Simulation summary

the (201) La2BC surface (C2/m) was studied in PBEsol, where its surface energy equals 0.67 J/m^2.
perovskite CaNiH3 was studied in r2SCAN, where its formation enthalpy equals -0.52 eV/atom.
LaPtHg6 (Cmmm) was studied in r2SCAN, where its net magnetization equals 0.00 Bohr magnetons per atom.
Within r2SCAN, Ba20Bi3Sc8O28 (P4/mmm) is found to have a V/N of 20.6 Å³ per atom.
Mg11Zn4TiS16 (P1) was studied in r2SCAN, where its density ρ equals 2.58 g/cc, its energy relative to competing phases equals 68 meV/atom and its E_coh per atom equals 3.83 eV/atom.
Hf2N2Te (P6_3/mmc) was studied in HSE06, where its net magnetization equals 0.00 Bohr magnetons per atom.
Ti3Co2Au3 (P4/mmm) was studied in r2SCAN (remark: the magnetic order is undecided), where its net magnetization equals 0.00 Bohr magnetons per atom.
Within r2SCAN, the (031) Ta29AsN50 surface (Amm2) is found to have a surface energy of 1.56 J/m^2.
Ga3AlTa2Sb2O16 (P1) was studied in HSE06, where its calculated min. direct gap equals 4.17 eV and its calculated fundamental gap including spin–orbit effects equals 4.17 eV.
Within derived from a search for surface states (r²SCAN), AgGaSi3H2Br2Cl (C2/m) is found to have a bulk bandgap retention at the surface with a semilocal functional of 100 %.
Within r2SCAN, BiMg2ScMo6O24 (P2_1) is found to have a V/N of 17.1 Å³ per atom.
Within RPBE, In3SeS4 (Cm) (remark: on (001)) is found to have a PZC (RPBE) of 0.77 V and a double-layer capacitance (RPBE) of 8.4 μF/cm².